Computed values

In experiments on K (Im-3m), the work function is 2.2 eV (photoelectric). When the (10-10) surface of dhcp K in P63/mmc (12.2 Å film) is calculated with DFT (r2SCAN), the work function is 2.34 eV.
When the (110) surface plane of zincblende BSb (7.4 Å film) is calculated with PET-OMAD-S (machine-learned potential), the γ_surf is 1.29 J m-2.
We ran PBE+D3 on ordered Sn0.5Ge0.5 in P6_3mc and found that its calculated bandgap energy is 0.00 eV.
When ordered TiMo0.5W0.5Ge2Si2 in C2 is calculated with DFT-PBE (remark: doubtful: it includes the strain energy of another functional's geometry), the E_f is -0.29 eV atom⁻¹.
When Al3V3N8 in P-6 is calculated with BLYP (remark: doubtful), the density of states N(E) averaged over approximately E_F ± 0.4 eV is 0.163 states/eV per atom.
When VSi2 (P6222) is measured, the work function is 3.2 eV (298 K). When the (0001) surface plane of C40 VSi2 (10.5 Å film) is calculated with DFT-PBEsol, the work function is 4.19 eV.
When the (010) surface plane of Hg3O2Cl2 in P2_1/c (10.6 Å film) is calculated with DFT-PBE (remark: doubtful: the cells may differ in a second way, such as a distortion that only some of them made, so their differences needn't come from the stated change), the average nearest-neighbor distance is 2.150 Å, the slab thickness d between the centres of the outermost atoms is 13.02 Å and the smallest interatomic separation is 2.005 Å.
When ordered Zr0.5Ti0.5Si2 in P2_1/m is calculated with DFT-PBE, the lattice parameter along the a axis is 7.241 Å, the unit-cell edge length b is 3.628 Å, the lattice parameter c is 7.350 Å, the density is 4.462 g/cm3, the average nearest-neighbor distance is 2.538 Å and the β (conventional cell) is 104.3 deg.